First-principles data

crystal & space group & expt. & functional & result \\
\hline
F2 H6 O1 Si1 & R3 & - & r²SCAN+D3 & volumetric mass density 1.58 g/cm³ \\
Mn4 Na1 O8 & C2/m & - & r2SCAN & volumetric mass density 3.81 g/cm³; E_coh 4.85 eV atom⁻¹; total DOS at the Fermi energy 0.12 per eV per atom \\
Br3 Cd1 Rb1 & Pnma & density 4.68 g/cm³ (NH4CdCl3 type) & PBE & volumetric mass density 4.30 g/cm³; energy relative to competing phases 1 meV/atom; E_coh 2.38 eV atom⁻¹ \\
MnCrIr2O5F3 & Pca21 & - & r²SCAN+U & volumetric mass density 7.90 g/cm³; energy relative to competing phases 66 meV/atom; total DOS at the Fermi energy 0.27 per eV per atom \\